- α-quartz SiO₂(101̄0) surface with 7.6 vicinal silanols/nm², band of the Si-O stretch of OH bonded to Si (mixed with the motion of the slab's own bonds; the highest in wavenumber of 3 such; one mode per cell) at the reacting site after the step O-H* + HfCl4 → O-HfCl3* + HCl, slab model with a cell area of 1.3 nm²: rev-vdW-DF2 (remark: the product may have lower forms) bond length averaged over the stretching bonds 1.616 angstrom
- OH-terminated amorphous InGaZnO₄ (6.9 OH nm⁻²), band of the In-O stretch of OH bonded to Al and In (mixed with the bend of OH bonded to Al and In; the lower in wavenumber of 2 such; one mode per cell) at the reacting site before the step O-H* + O-AlMe2* → (O)2AlMe* + CH4 (earlier: AlMe3 monomer binds at O-H and loses Me as CH4), slab model with a cell area of 1.2 nm²: rev-vdW-DF2 (remark: one small patch, and a learned potential made the glass) bond length averaged over the stretching bonds 2.200 angstrom
- H-terminated Si(100)-(2×1) (one H per dimer atom), band of the symmetric Si-C stretch of CH3 bonded to Si (mixed with the bend of SiH bonded to three Si; one mode per cell) at the reacting site after the step Si-H* + SiMe3Cl → Si-SiMe3* + HCl, slab model with a cell area of 1.2 nm²: rev-vdW-DF2 (remark: the product may have lower forms) bond length averaged over the stretching bonds 1.885 angstrom
- hydroxylated m-HfO₂(1̄11) with 2.3 terminal and 2.3 bridging OH groups per nm², band of the antisymmetric Mo-C stretch of C bonded to Mo and O (the lower in wavenumber of 2 such; 2 modes per cell) at the reacting site after the step Mo(CO)6 → Mo(CO)5* + CO, slab model with a cell area of 1.3 nm²: rev-vdW-DF2 (remark: the product may have lower forms) bond length averaged over the stretching bonds 2.072 angstrom
- β-Si3N4(0001) with 6.0 NH2 and 6.0 NH per nm², band of the symmetric N-H stretch of hydrogen-bonded NH2 bonded to Si (one mode per cell) at the reacting site after the step N-H* + RuCp2 → N-Ru(C5H5)* + CpH, 1.5 nm² cell: rev-vdW-DF2 (remark: the product may have lower forms) bond length averaged over the stretching bonds 1.024 angstrom
- germanium (100)-(2×1) surface with one OH group and one hydrogen atom per dimer and the groups lined up on one side of the row, band of the Ge-O stretch of OH bonded to Ge (2 modes per cell) at the reacting site after the step O-H* + MoO2Cl2 → O-MoO2Cl* + HCl, slab model with a cell area of 1.3 nm²: PBEsol (remark: the product may have lower forms) bond length averaged over the stretching bonds 1.854 angstrom
- hydroxylated h-La₂O₃(0001) slab carrying 10.0 OH groups per nm², band of the O-H stretch of weakly hydrogen-bonded OH bonded to three La (one mode per cell) at the reacting site after the step O-H* + O-HfCl3* → (O)2HfCl2* + HCl (earlier: HfCl4 binds at O-H and loses Cl as HCl), slab model with a cell area of 1.2 nm²: r2SCAN+rVV10 (remark: one of several forms of this termination; the product may have lower forms) bond length averaged over the stretching bonds 0.963 angstrom, interatomic force constant along the bond axis, from the Cartesian Hessian 48.9 eV/Å², H···O H-bond distance 2.28 angstrom
- β-Ga₂O₃(010) with no adsorbed species, band of the antisymmetric Mo-O stretch of O bonded to Ga and Mo (mixed with the Ga-O stretch of O bonded to Ga and Mo; one mode per cell) at the reacting site after the step MoO2Cl2 → MoO2Cl* + Cl*, slab model with a cell area of 1.4 nm²: PBEsol (remark: other bonds also changed, which the equation doesn't show; the product may have lower forms) bond length averaged over the stretching bonds 1.813 angstrom
- OH-terminated amorphous Al₂O₃ (7.2 OH nm⁻²), band of the Al-O stretch of O bonded to two Al and Hf (one mode per cell) at the reacting site after the step O-H* + HfCl4 → O-HfCl3* + HCl, slab model with a cell area of 1.1 nm²: PBEsol (remark: one small patch, and a learned potential made the glass; other bonds also changed, which the equation doesn't show; the product may have lower forms) bond length averaged over the stretching bonds 1.840 angstrom
- adsorbate-free InAs(110), band of the Hf-Cl stretch of Cl bonded to Hf (the lower in wavenumber of 2 such; one mode per cell) at the reacting site after the step HfCl4 → HfCl3* + Cl*, slab model with a cell area of 1.6 nm²: r2SCAN+rVV10 (remark: the product may have lower forms) bond length averaged over the stretching bonds 2.333 angstrom
- Ru(0001), with a quarter layer of O in hcp hollows (2×2), band of the Ru-O stretch of O bonded to Hf and three Ru (3 modes per cell) at the reacting site after the step Hf(NMe2)4 → Hf(NMe2)3* + NMe2*, 1.0 nm² cell: PBEsol (remark: the product may have lower forms) bond length averaged over the stretching bonds 2.082 angstrom
- bare W(110), band of the antisymmetric W-O stretch of O bonded to Mo and two W (one mode per cell) at the reacting site before the step MoO2Cl* → MoO2* + Cl* (earlier: MoO2Cl2 dissociates at its bond to Cl), 1.1 nm² cell: r2SCAN+rVV10 (remark: other bonds also changed, which the equation doesn't show) bond length averaged over the stretching bonds 2.160 angstrom, interatomic force constant along the bond axis, from the Cartesian Hessian 5.9 eV/Å²
- pristine Ir(111) slab, band of the Ir-O stretch of O bonded to Ir and Ru (2 modes per cell) at the reacting site after the step RuO4 → RuO3* + O*, slab model with a cell area of 1.0 nm²: r2SCAN+rVV10 (remark: the product may have lower forms) bond length averaged over the stretching bonds 1.999 angstrom, interatomic force constant along the bond axis, from the Cartesian Hessian 9.5 eV/Å²
- GaAs(110), with one OH on each top Ga and one H on each top As, band of the O-H stretch of OH bonded to Ga (2 modes per cell) at the reacting site after the step O-H* + MoO2Cl2 → O-MoO2Cl* + HCl, 1.4 nm² cell: r2SCAN+rVV10 (remark: the product may have lower forms) bond length averaged over the stretching bonds 0.964 angstrom, interatomic force constant along the bond axis, from the Cartesian Hessian 49.4 eV/Å²
- bare anatase TiO2(101), band of the Mo-O stretch of O bonded to Mo and two Ti (one mode per cell) at the reacting site after the step MoO2Cl2 → MoO2Cl* + Cl*, 1.2 nm² cell: PBEsol (remark: the product may have lower forms) bond length averaged over the stretching bonds 1.816 angstrom
- pristine Al(111) slab, band of the antisymmetric Al-O stretch of O bonded to three Al (the lower in wavenumber of 2 such; one mode per cell) at the reacting site after the step MoO2Cl2 → MoOCl2* + O*, slab model with a cell area of 1.1 nm²: r2SCAN+rVV10 (remark: the product may have lower forms) bond length averaged over the stretching bonds 1.834 angstrom, interatomic force constant along the bond axis, from the Cartesian Hessian 9.4 eV/Å²